Computed values

| Compound | System | Method | Dipole moment (2.2 Å apart) [D] |
|---|---|---|---|
| free pair of neutral selenium and lanthanum atoms | lowest electronic state located, positive if the negative end points away from La | scalar-relativistic r²SCAN | 4.05 |